Simulation summary

1. Ca5Mg4 in I4/mmm: DFT-r2SCAN spectral reflectance R(λ) at 450 nm 66 %, spectral reflectance R(λ) at 550 nm 73 %, spectral reflectance R(λ) at 633 nm 75 %, spectral reflectance R(λ) at 650 nm 75 %
2. FrNiTiOF5 in Imma: r²SCAN+U volume per atom 15.4 Å³/atom